{"compound": "Ba2Ca2SiGeSe8", "space_group": "Pm", "method": "r2SCAN", "enthalpy of formation [eV atom⁻¹]": -1.56}
{"compound": "Hg4Se2STe", "space_group": "Amm2", "method": "PBEsol", "enthalpy of formation [eV atom⁻¹]": -0.17}